Computed values

Within PBEsol, LaGa₃Al₂ in P-3m1, no. 164 is found to have a lowest q = 0 optical phonon frequency ν_opt (minus sign if imaginary) of 86.46 cm-1, a phonon-limited basal-plane resistivity at 300 K of 12.93 micro-ohm cm, a phonon resistivity ρ_ph parallel to c at T = 300 K of 48.15 micro-ohm cm, an electron-phonon coupling strength λ of 0.355 and an electronic MFP λ_e (T = 300 K) of 11.87 nm.

Within PET-OMAD-S (machine-learned potential), Hf2ZrRh in P4/mmm is found to have a G_VRH of 46.54 GPa, an E_VRH of 123.5 GPa, a C11 of 171.0 GPa, a C12 of 115.7 GPa, a C13 of 87.43 GPa and a C33 of 154.1 GPa.

B₅PAs₃Sb in R3m, no. 160 was studied in GFN1-xTB (tight binding), where its lowest q = 0 optical phonon frequency ν_opt (minus sign if imaginary) equals 73.70 cm-1.

Within PBEsol, SrAgSeCl in P4/nmm, no. 129 (remark: doubtful) is found to have a mean electronic dielectric constant ε_∞ of 6.491 and a directionally averaged long-wavelength refractive index of 2.548.